Computed values

CrNb2Te6 (C2/m)
functional: r2SCAN+rVV10
product of resistivity and electron mean free path along the least favourable axis: 90.7 ×10⁻¹⁶ Ω m²

La4PdSe2S (P2/m)
functional: r2SCAN+rVV10
color coordinate L*: 57
color coordinate a*: -2
b* (CIELAB color): 3
chroma C*: 4

Pt3In2Si (Cmcm)
functional: r²SCAN
cell volume per atom: 18.3 Å^3/atom

MgPtZn2 (Fm-3m)
functional: r²SCAN
platinum 5d density of states at the Fermi energy per eV per platinum atom: 0.18
zinc 3d density of states at the Fermi energy per eV per zinc atom: 0.006

SrCaSn4 (F-43m)
functional: r²SCAN
cell volume per atom: 29.5 Å^3/atom

BaGeO3 (P-1)
functional: r²SCAN
me* at 10° from b: 0.40 mₑ
mn* at 10° to the bc-plane normal: 0.48 mₑ
electron effective mass at 3° from c*: 0.51 mₑ

MnSe2 (Cmce)
functional: r2SCAN+rVV10
principal component of the electric field gradient at the manganese site: 0.32 ×10²¹ V/m²
ηQ(Mn): 0.10
modulus of the manganese nuclear quadrupole coupling e²Qq/h: 2.57 MHz
highest Mn NQR frequency: 0.770 MHz
principal component of the electric field gradient at the selenium site: 0.69 ×10²¹ V/m²
ηQ(Se): 0.80

CaScGa (Pnma)
functional: r²SCAN
principal component of the electric field gradient at the calcium site: -0.86 ×10²¹ V/m²
ηQ(Ca): 0.76
modulus of the calcium nuclear quadrupole coupling e²Qq/h: 0.851 MHz
highest Ca NQR frequency: 0.171 MHz
principal component of the electric field gradient at the scandium site: 1.44 ×10²¹ V/m²
ηQ(Sc): 0.46

Na3La5Cl18 (P-6)
functional: r2SCAN+rVV10
electron mass m* in the basal (ab) plane: 39 mₑ

C14H32Br6P2Se (P-1)
functional: r2SCAN+rVV10
average Bader charge of C: -0.29 e
average Bader charge of H: 0.05 e
average Bader charge of P: 2.28 e
average Bader charge of Se: 0.38 e
average Bader charge of Br: -0.44 e

TlMnInF6 (P-31c)
functional: r2SCAN+U
computed bandgap: 3.19 eV

CaBi2TaO8 (Cmmm)
functional: r²SCAN
real part of the relative permittivity at 633 nm: 5.0
ε″(633 nm): 0.48

MnNi4Au (F-43m)
functional: r²SCAN
relative change in magnetic moment per unit volumetric strain, (dM/M)/(dV/V): 0.51
bulk modulus (K): 178 GPa

NaBaBS3 (C2/m)
functional: r2SCAN shifted to the HSE06 gap
direct absorption onset at α = 1 μm⁻¹: 3.87 eV
computed E_onset − Eg: 0.62 eV
direct absorption onset at α = 10 μm⁻¹: 4.30 eV
589 nm absorption coefficient due to k-conserving transitions: 0.00 per μm
maximum theoretical PV efficiency for a 0.5-micrometer-thick absorber (direct absorption only): 0.4 %

C14H20N2O (P-1)
functional: r2SCAN+rVV10
C 2p orbital occupancy per atom: 2.8
C 2p-band center vs. VBM (occupied states): -4.97 eV
H 1s orbital occupancy per atom: 0.7
H 1s-band center vs. VBM (occupied states): -5.39 eV
O 2p orbital occupancy per atom: 4.6
O 2p-band center vs. VBM (occupied states): -3.53 eV

CuInZrS3 (P21/m)
functional: r²SCAN
energy above hull (E_hull): 43 meV/atom
cohesive energy per atom: 4.57 eV per atom
density ρ: 4.58 g/cm^3

K2ZnTiSe4 (I-4)
functional: r2SCAN+rVV10
n-type DOS effective mass: 0.94 mₑ
effective density of states at the conduction band edge at 300 K: 2.3e+19 per cm³
energy separation to the next conduction band: 0.39 eV
hole effective mass: 2.0 mₑ
hole density-of-states effective mass: 3.2 mₑ
VB effective density of states at 300 K: 1.5e+20 per cm³

CaPaUS6 (P-31c)
functional: r2SCAN+rVV10
net magnetization: 0.049 T

Ca2AgCoN2 (Pmmm)
functional: r²SCAN
mean Ag Bader volume: 21.9 Å^3
mean Ca Bader volume: 13.0 Å^3
mean Co Bader volume: 19.0 Å^3
mean N Bader volume: 14.9 Å^3

Y5MgS6 (C2/m)
functional: r²SCAN
daylight transmittance of a 10 nm film: 73 %
spectral width of the indefinite-permittivity range: 0.00 eV
average interband ε₂ between 800 and 2500 nm: 36

Cs7Fe4Te8 (Cc)
functional: r2SCAN+rVV10
electron effective mass along b: 35 mₑ
electron effective mass along the a axis: 37 mₑ

FeCoAl2 (P4/mmm)
functional: r²SCAN
color coordinate L*: 74
color coordinate a*: 4
b* (CIELAB color): 5
chroma C*: 6

Li2SbAsS4 (Imma)
functional: r²SCAN
average Bader charge of Li: 0.90 e
average Bader charge of Sb: 1.32 e
average Bader charge of As: 0.94 e
average Bader charge of S: -1.02 e

Li8CdGa2 (R-3m)
functional: r²SCAN
cell volume per atom: 16.6 Å^3/atom